Calculated properties

titanium iron germanide Ti6Fe5Ge (space group Immm, No. 71); r2SCAN; volume: 14 Å3/atom